## V2CN [Amm2], on the lattice of Ta2CN
LDA results
calculated VBM–CBM gap: 0.0 eV

## rhombohedral H1 O2 Ta1 [R3m]
QSGW results
calculated VBM–CBM gap: 5.5 eV

## monoclinic ordered TlBr0.6I0.4 [C2/m]
sX-LDA results
calculated VBM–CBM gap: 2.3 eV

## monoclinic Li2 O4 Rb2 Th1 [C2/m]
HSE06 results
calculated VBM–CBM gap: 4.2 eV

## tetragonal Cu2 Sc3 Zr1 [P4/mmm], (001) in-plane biaxial strain of +2.4%
r2SCAN+D3(BJ)+SOC results
calculated VBM–CBM gap: 0.0 eV

## AuIn3Sb2Te2 [P-4m2]
HSE06 results
calculated VBM–CBM gap: 0.0 eV

## hexagonal Al1 B6 Nb2 [P6/mmm]
HSE06 results
calculated VBM–CBM gap: 0.0 eV

## orthorhombic copper germanium telluride [Imm2], uniaxial strain ε = -2.25% along [001]
r2SCAN-L results
calculated VBM–CBM gap: 0.0 eV

## rhombohedral Al3 Sr2 Zn1 [R-3m]
PBEsol results
calculated VBM–CBM gap: 0.0 eV

## tetragonal quicklime [P4_2/mnm]
DD-RSH-CAM+SOC results
calculated VBM–CBM gap: 6.4 eV
lab value: CaO (rocksalt, Fm-3m): band gap 6.9 eV

## hexagonal In1 Sb1 Sn1 [P6_3mc], uniaxial strain ∥ [0001]: +2.4%, transverse dimensions constant
HSEsol+SOC results
calculated VBM–CBM gap: 0.0 eV

## hexagonal Pb1 Se2 Zn1 [P6_3mc]
HSE06 results
calculated VBM–CBM gap: 1.5 eV

## triclinic Cs1 S3 Si1 [P-1], uniaxial strain ε = +1.5% along [100]
optB88-vdW results
calculated VBM–CBM gap: 2.2 eV

## orthorhombic Ag1 S3 Sc1 Sr1 [Cmcm]
BLYP results
calculated VBM–CBM gap: 1.5 eV

## tetragonal ordered ZnGe0.5Si0.5N2 [I-42m], uniaxial strain ∥ [001]: -3%, transverse dimensions constant
evGW0@r2SCAN results
calculated VBM–CBM gap: 3.8 eV

## rhombohedral ordered Mg0.25Hg0.75S0.5Se0.5 [R3m]
HSE06 results
calculated VBM–CBM gap: 0.0 eV

## monoclinic Al1 Ga1 Se3 [Cc]
HSE06 results
calculated VBM–CBM gap: 2.3 eV

## tetragonal Ag2 Cd1 Si1 Te4 [I-42m], in the unit cell of Ag2CdGeTe4
HSE06 results
calculated VBM–CBM gap: 1.0 eV

## monoclinic Mg1 Pb1 Se6 Sn4 [P2/m], shear strain of +2.4% between the [001] and [010] directions
PBEsol results
calculated VBM–CBM gap: 0.0 eV

## monoclinic Ca1 Pb2 Sn1 Te4 [P2/m]
HSE06 results
calculated VBM–CBM gap: 0.8 eV

## ScTaO4 [C2/c]
evGW0@r2SCAN results
calculated VBM–CBM gap: 6.0 eV

## BaPt2As [I-42d], -3% uniaxial strain along [110]
HISS results
calculated VBM–CBM gap: 0.0 eV

## tetragonal ordered CdSe0.5Te0.5 [P4/mmm]
HISS+SOC results
calculated VBM–CBM gap: 0.0 eV

## monoclinic Al4 As4 Ga2 N1 P1 [Cm], shear strain of +3% between the [001] and [010] directions
HSE06 results
calculated VBM–CBM gap: 1.1 eV